DFT results

- (110) facet of CsCl-type RuSi, Ru/Si-terminated, with adsorbed PF₃, periodic surface cell of 0.97 square nanometres: harmonic free energies on rev-vdW-DF2 (remark: not checked against measurements; rough, and ignores reactions) equilibrium coverage at 200 °C and 10 Pa PF₃ 4.1 per nm², equilibrium coverage at 300 °C and 10 Pa PF₃ 2.1 per nm², equilibrium coverage at 400 °C and 10 Pa PF₃ 0.0 per nm²